At the DFT (r2SCAN) level, CaCu4O6Zn (Pmm2) (remark: doubtful: it includes the strain energy of another functional's geometry) shows an energy of mixing from CaCu2O3 and ZnCu2O3 in the Pmmn structure of 3.337 meV/atom.